Calculated properties

- La2OS2 (Pnma): r²SCAN electron density of states mass 0.81 m_e, effective density of conduction states at 300 K 1.8e+19 per cm³, distance to the next conduction band 0.01 eV, hole mass 1.3 m_e, hole density of states mass 1.4 m_e, effective density of valence states at 300 K 4.1e+19 per cm³
- Hf₂Ni₂InBi (I-42d): r²SCAN electron density of states mass 1.1 m_e, effective density of conduction states at 300 K 3e+19 per cm³, distance to the next conduction band 0.00 eV, hole mass 0.74 m_e, hole density of states mass 2.4 m_e, effective density of valence states at 300 K 9.1e+19 per cm³